Simulation summary

| Formula | Case | Functional | Remark | Mixing enthalpy ΔH$_{mix}$ with respect to In$_{3}$GaSe$_{4}$ and In$_{3}$GaS$_{4}$ in the same 2D structure [meV/atom] |
|---|---|---|---|---|
| GaIn$_{3}$S$_{3}$Se | atomically thin sheet | DFT-HSE06 | doubtful: it includes the strain energy of another functional's geometry | 0.365 |